Simulation summary

Compound; Space group; Case; Method; Remark; Formation energy [eV]
HfTi7N4; Imm2; neutral N vacancy (site 3 of 3), 36-atom cell, from the pure elements; HSE06; doubtful: it includes the strain energy of another functional's geometry; 4.2
Pb7S2Se2Te3; P-1, #2; neutral lead-site vacancy (V_{Pb}) (next to 2 Se and 4 Te), 28-atom cell, from the pure elements; r2SCAN; -; 2.3
Sn2TiWS8; C2/m, #12; neutral hydrogen interstitial defect (H_{i}), 24-atom cell, from the pure elements; PET-OMAD-S (machine-learned potential); -; 2.3
Nb3Mn8Ir; P3m1; neutral Nb vacancy (next to 1 Ir, 12 Mn and 3 Nb), 36-atom cell, from the pure elements; optB86b-vdW; doubtful: it includes the strain energy of another functional's geometry; 3.6